According to r²SCAN, ScHfCo2 (P4/mmm) has an average volume of scandium atoms by Bader partitioning of 10.4 Å³, an average volume of hafnium atoms by Bader partitioning of 14.5 Å³ and an average volume of cobalt atoms by Bader partitioning of 18.8 Å³.

At the r²SCAN level, Y2MgPd2 (Immm) shows an average volume of yttrium atoms by Bader partitioning of 17.4 Å³, an average volume of magnesium atoms by Bader partitioning of 8.7 Å³ and an average volume of palladium atoms by Bader partitioning of 32.9 Å³.

According to r2SCAN+rVV10, C10H4O2S2 (P21/c) has an average volume of carbon atoms by Bader partitioning of 10.1 Å³, an average volume of hydrogen atoms by Bader partitioning of 5.7 Å³, an average volume of oxygen atoms by Bader partitioning of 17.6 Å³ and an average volume of sulfur atoms by Bader partitioning of 23.0 Å³.

At the r²SCAN level, Ag8Se2S (Cm) shows an average volume of silver atoms by Bader partitioning of 18.4 Å³, an average volume of selenium atoms by Bader partitioning of 23.8 Å³ and an average volume of sulfur atoms by Bader partitioning of 20.5 Å³.

At the r2SCAN+rVV10 level, alpha-Ce(SO4)2·4H2O shows an average volume of cerium atoms by Bader partitioning of 15.0 Å³, an average volume of hydrogen atoms by Bader partitioning of 1.6 Å³, an average volume of sulfur atoms by Bader partitioning of 3.5 Å³ and an average volume of oxygen atoms by Bader partitioning of 15.8 Å³.

At the r2SCAN+rVV10 level, C10H6Cl2N2O2 (P21/c) shows an average volume of carbon atoms by Bader partitioning of 8.6 Å³, an average volume of hydrogen atoms by Bader partitioning of 5.8 Å³, an average volume of oxygen atoms by Bader partitioning of 15.0 Å³, an average volume of nitrogen atoms by Bader partitioning of 16.8 Å³ and an average volume of chlorine atoms by Bader partitioning of 30.2 Å³.

At the r²SCAN level, Ba3ScZr2O9 (P-3m1) shows an average volume of barium atoms by Bader partitioning of 22.7 Å³, an average volume of scandium atoms by Bader partitioning of 8.2 Å³, an average volume of zirconium atoms by Bader partitioning of 9.8 Å³ and an average volume of oxygen atoms by Bader partitioning of 14.1 Å³.

According to r²SCAN, YAgGe (P-62m) has an average volume of yttrium atoms by Bader partitioning of 16.0 Å³, an average volume of silver atoms by Bader partitioning of 21.4 Å³ and an average volume of germanium atoms by Bader partitioning of 24.6 Å³.

At the r²SCAN level, Ca3Au4Bi (R-3m) shows an average volume of calcium atoms by Bader partitioning of 13.3 Å³, an average volume of gold atoms by Bader partitioning of 29.8 Å³ and an average volume of bismuth atoms by Bader partitioning of 29.2 Å³.

According to r²SCAN, CaCrAs2 (R-3m) has an average volume of calcium atoms by Bader partitioning of 13.7 Å³, an average volume of chromium atoms by Bader partitioning of 11.8 Å³ and an average volume of arsenic atoms by Bader partitioning of 28.6 Å³.

At the r2SCAN+rVV10 level, Bi2SbTe3 (P-3m1) shows an average volume of bismuth atoms by Bader partitioning of 31.4 Å³, an average volume of antimony atoms by Bader partitioning of 26.3 Å³ and an average volume of tellurium atoms by Bader partitioning of 38.3 Å³.

At the r²SCAN level, FeNi2CuN (P4/mmm) shows an average volume of iron atoms by Bader partitioning of 10.2 Å³, an average volume of nickel atoms by Bader partitioning of 10.7 Å³, an average volume of copper atoms by Bader partitioning of 12.8 Å³ and an average volume of nitrogen atoms by Bader partitioning of 7.8 Å³.

According to r²SCAN, CaCuF4 (I4/mcm) has an average volume of calcium atoms by Bader partitioning of 11.2 Å³, an average volume of copper atoms by Bader partitioning of 10.1 Å³ and an average volume of fluorine atoms by Bader partitioning of 13.3 Å³.

According to r²SCAN, TmZn2 (Imma) has an average volume of thulium atoms by Bader partitioning of 16.6 Å³ and an average volume of zinc atoms by Bader partitioning of 20.0 Å³.

According to r2SCAN+U, Mn(SO4)2 (R3) has an average volume of manganese atoms by Bader partitioning of 7.0 Å³, an average volume of sulfur atoms by Bader partitioning of 3.6 Å³ and an average volume of oxygen atoms by Bader partitioning of 14.4 Å³.

According to r²SCAN, ThZr2Sn (Cmcm) has an average volume of thorium atoms by Bader partitioning of 28.9 Å³, an average volume of zirconium atoms by Bader partitioning of 21.5 Å³ and an average volume of tin atoms by Bader partitioning of 34.5 Å³.